DFT results

When interstitial H at the Al-terminated θ-CuAl2(001)/N-terminated WC-type TaN(0001) coincidence interface (1 solute per 1.08 nm², 3:15 surface unit cell match, twist angle 15°, TaN strain 0.1% and -3.7%) is calculated with PBEsol (remark: not checked against measurements; an idealized interface, with no sites tried inside the TaN), the lowest segregation energy relative to an interstitial site in bulk CuAl2 (negative = favored) is -0.53 eV.